Calculated properties

r2SCAN gives TaNb$_2$Ge$_6$ (space group C222) a crystal density of 9.198 g/cc, a mean nearest-neighbour distance of 2.664 Å, a unit-cell edge length a of 4.973 Å, a unit-cell parameter b of 8.617 Å, a c-axis lattice parameter of 6.762 Å and an average distance d$_{avg}$ from Ta to the 10 nearest atoms of 2.796 Å.

PBE predicts that N$_\text{C}$ in TiCrC$_2$ (space group R$\bar{3}$m) (1 in 14) (remark: doubtful) has a DOS near E$_F$ (about ±0.4 eV) of 0.520 states/eV per atom, a spin polarization P close to the Fermi level of -0.35 % and a largest local magnetic moment (spin contribution) of 1.199 μB.

r2SCAN gives the AlBN$_2$ (11$\bar{2}$0) surface (space group P3m1) (5.7 Å film) an ionization potential of 5.27 eV.

LDA gives neutral Sn$_\text{Ge}$ (site 2 of 5) in Ge$_5$SnN$_8$ (space group Pm) (28-atom cell, from the pure elements) (remark: doubtful: it includes the strain energy of another functional's geometry) a defect formation energy of 1.10 eV.

revPBE gives the YNbN$_2$S (11$\bar{2}$0) surface (space group P$\bar{6}$m2) (7.3 Å film) an ionization potential of 5.36 eV.

MACE-MPA-0 (machine-learned potential) gives neutral Co$_\text{Ge}$ (next to 3 Co and 6 Ti) in Ti$_3$Co$_3$Ge$_2$Si (space group P3) (27-atom cell, from the pure elements) a defect formation energy of 1.73 eV.

PBEsol predicts that Ge$_\text{Si}$ (site 2 of 4) in TiPt$_3$Si$_4$ (space group Pm) (1 in 16) (remark: doubtful: it includes the strain energy of another functional's geometry) has an energy of substitution of 0.32 eV.

PET-OMAD-S+D3(BJ) (machine-learned potential) predicts that Al$_5$InP$_6$ (space group Cm) has a frequency of the lowest Γ-point optical mode (negative values denote imaginary frequencies) of 72.23 1/cm.

PBEsol gives a (100) film of MnCoF4 (about 10 Å thick ({110} on the underlying tetragonal axes), with Br for the outermost F) a mean nearest-neighbour distance of 2.093 Å, a z$_{max}$ − z$_{min}$ of the atomic positions of 10.67 Å and a distance from a substituted site to the nearest host atom in the film of 2.505 Å.

HSE06@PBE predicts that the Cd$_2$ZnSSe$_2$ (010) surface (space group Cm) (6.3 Å film) has a calculated bandgap of 2.53 eV.

LDA gives Te substituting for Se in chalcopyrite CuAlSe2 (space group I-42d) (1 in 16) (remark: doubtful: it includes the strain energy of another functional's geometry) an energy of substitution of 0.80 eV.

PBE predicts that Bi$_\text{Pb}$ in PbCdS$_2$ (space group R$\bar{3}$m) (1 in 7) (remark: doubtful: it includes the strain energy of another functional's geometry) has an energy of substitution of 1.22 eV.